At the DFT-r2SCAN level, rhombohedral AuRhF<sub>6</sub> (R-3, rhombohedral) shows a root-mean-square displacement of gold along the c axis at 298 K of 0.089 Å, an rms vibrational amplitude of gold in a direction perpendicular to c at 298 K of 0.091 Å, a root-mean-square displacement of rhodium along the c axis at 298 K of 0.085 Å, an rms vibrational amplitude of rhodium in a direction perpendicular to c at 298 K of 0.088 Å, a root-mean-square displacement of fluorine along the c axis at 298 K of 0.131 Å and an rms vibrational amplitude of fluorine in a direction perpendicular to c at 298 K of 0.117 Å. According to DFT-r2SCAN, tetragonal Na<sub>6</sub>CdO<sub>4</sub> (P4<sub>2</sub>/nmc, tetragonal) has a root-mean-square displacement of sodium along the c axis at 298 K of 0.106 Å, an rms vibrational amplitude of sodium in a direction perpendicular to c at 298 K of 0.110 Å, a root-mean-square displacement of cadmium along the c axis at 298 K of 0.103 Å, an rms vibrational amplitude of cadmium in a direction perpendicular to c at 298 K of 0.085 Å, a root-mean-square displacement of oxygen along the c axis at 298 K of 0.095 Å and an rms vibrational amplitude of oxygen in a direction perpendicular to c at 298 K of 0.094 Å. At the DFT-r2SCAN level, rhombohedral Mg<sub>2</sub>InSbO<sub>6</sub> (R3, rhombohedral) shows a root-mean-square displacement of oxygen along the c axis at 298 K of 0.074 Å and an rms vibrational amplitude of oxygen in a direction perpendicular to c at 298 K of 0.069 Å. At the DFT-r2SCAN level, monoclinic Ti<sub>5</sub>VC<sub>6</sub> (C2/m, monoclinic) shows a Ti a-axis RMS displacement at 298 K of 0.050 Å, a square root of the b-axis mean-square displacement of Ti at 298 K of 0.050 Å, a root-mean-square displacement of titanium along the c axis at 298 K of 0.049 Å, a V a-axis RMS displacement at 298 K of 0.059 Å, a square root of the b-axis mean-square displacement of V at 298 K of 0.059 Å and a root-mean-square displacement of vanadium along the c axis at 298 K of 0.059 Å. According to DFT-r2SCAN, orthorhombic MnInHfS<sub>3</sub> (Cmcm, orthorhombic) has a Hf a-axis RMS displacement at 298 K of 0.080 Å, a square root of the b-axis mean-square displacement of Hf at 298 K of 0.104 Å, a root-mean-square displacement of hafnium along the c axis at 298 K of 0.086 Å, a S a-axis RMS displacement at 298 K of 0.094 Å, a square root of the b-axis mean-square displacement of S at 298 K of 0.107 Å and a root-mean-square displacement of sulfur along the c axis at 298 K of 0.084 Å. At the DFT-r2SCAN level, rhombohedral Ag<sub>3</sub>Mn<sub>3</sub>TiS<sub>8</sub> (R-3m, rhombohedral) shows a root-mean-square displacement of silver along the c axis at 298 K of 0.120 Å, an rms vibrational amplitude of silver in a direction perpendicular to c at 298 K of 0.165 Å, a root-mean-square displacement of manganese along the c axis at 298 K of 0.120 Å, an rms vibrational amplitude of manganese in a direction perpendicular to c at 298 K of 0.098 Å, a root-mean-square displacement of titanium along the c axis at 298 K of 0.232 Å and an rms vibrational amplitude of titanium in a direction perpendicular to c at 298 K of 0.137 Å. According to r2SCAN+rVV10, orthorhombic silver hydrosulfide (Aem2, orthorhombic) has a S a-axis RMS displacement at 298 K of 0.205 Å, a square root of the b-axis mean-square displacement of S at 298 K of 0.230 Å and a root-mean-square displacement of sulfur along the c axis at 298 K of 0.189 Å. According to r2SCAN+U, Mn2Pd3O8 (C2/m) has a Mn a-axis RMS displacement at 298 K of 0.082 Å, a square root of the b-axis mean-square displacement of Mn at 298 K of 0.077 Å, a root-mean-square displacement of manganese along the c axis at 298 K of 0.090 Å, a Pd a-axis RMS displacement at 298 K of 0.073 Å, a square root of the b-axis mean-square displacement of Pd at 298 K of 0.059 Å and a root-mean-square displacement of palladium along the c axis at 298 K of 0.063 Å. According to DFT-r2SCAN, orthorhombic Ti<sub>3</sub>Sn<sub>7</sub>O<sub>20</sub> (Cmmm, orthorhombic) has an O a-axis RMS displacement at 298 K of 0.076 Å, a square root of the b-axis mean-square displacement of O at 298 K of 0.078 Å and a root-mean-square displacement of oxygen along the c axis at 298 K of 0.064 Å. At the r2SCAN+U level, MgCo3MnO8 (C2) shows a Mn a-axis RMS displacement at 298 K of 0.052 Å, a square root of the b-axis mean-square displacement of Mn at 298 K of 0.051 Å, a root-mean-square displacement of manganese along the c axis at 298 K of 0.066 Å, an O a-axis RMS displacement at 298 K of 0.065 Å, a square root of the b-axis mean-square displacement of O at 298 K of 0.064 Å and a root-mean-square displacement of oxygen along the c axis at 298 K of 0.073 Å. According to r2SCAN+U, monoclinic SrMn<sub>3</sub>(P<sub>2</sub>O<sub>7</sub>)<sub>2</sub> (P2<sub>1</sub>/c, monoclinic) has a Sr a-axis RMS displacement at 298 K of 0.084 Å, a square root of the b-axis mean-square displacement of Sr at 298 K of 0.104 Å, a root-mean-square displacement of strontium along the c axis at 298 K of 0.088 Å, a Mn a-axis RMS displacement at 298 K of 0.083 Å, a square root of the b-axis mean-square displacement of Mn at 298 K of 0.085 Å and a root-mean-square displacement of manganese along the c axis at 298 K of 0.086 Å. According to DFT-r2SCAN, rhombohedral Na<sub>4</sub>TlIn<sub>3</sub>O<sub>8</sub> (R-3m, rhombohedral) has a root-mean-square displacement of sodium along the c axis at 298 K of 0.094 Å, an rms vibrational amplitude of sodium in a direction perpendicular to c at 298 K of 0.106 Å, a root-mean-square displacement of thallium along the c axis at 298 K of 0.084 Å, an rms vibrational amplitude of thallium in a direction perpendicular to c at 298 K of 0.061 Å, a root-mean-square displacement of indium along the c axis at 298 K of 0.078 Å and an rms vibrational amplitude of indium in a direction perpendicular to c at 298 K of 0.061 Å. According to r2SCAN+U, tetragonal CaMn(SeO<sub>4</sub>)<sub>2</sub> (I-4m2, tetragonal) has a root-mean-square displacement of calcium along the c axis at 298 K of 0.072 Å, an rms vibrational amplitude of calcium in a direction perpendicular to c at 298 K of 0.094 Å, a root-mean-square displacement of manganese along the c axis at 298 K of 0.087 Å, an rms vibrational amplitude of manganese in a direction perpendicular to c at 298 K of 0.121 Å, a root-mean-square displacement of selenium along the c axis at 298 K of 0.067 Å and an rms vibrational amplitude of selenium in a direction perpendicular to c at 298 K of 0.089 Å. At the DFT-r2SCAN level, calcium carbonate-IIIb shows an O a-axis RMS displacement at 298 K of 0.108 Å, a square root of the b-axis mean-square displacement of O at 298 K of 0.108 Å and a root-mean-square displacement of oxygen along the c axis at 298 K of 0.109 Å. According to DFT-r2SCAN, SrB2S4 (Cccm) has a Sr a-axis RMS displacement at 298 K of 0.119 Å, a square root of the b-axis mean-square displacement of Sr at 298 K of 0.096 Å, a root-mean-square displacement of strontium along the c axis at 298 K of 0.097 Å, a B a-axis RMS displacement at 298 K of 0.079 Å, a square root of the b-axis mean-square displacement of B at 298 K of 0.095 Å and a root-mean-square displacement of boron along the c axis at 298 K of 0.096 Å. At the r2SCAN+U level, tetragonal Ba<sub>2</sub>MnSi<sub>2</sub>O<sub>7</sub> (P-42<sub>1</sub>m, tetragonal) shows a root-mean-square displacement of oxygen along the c axis at 298 K of 0.093 Å and an rms vibrational amplitude of oxygen in a direction perpendicular to c at 298 K of 0.103 Å.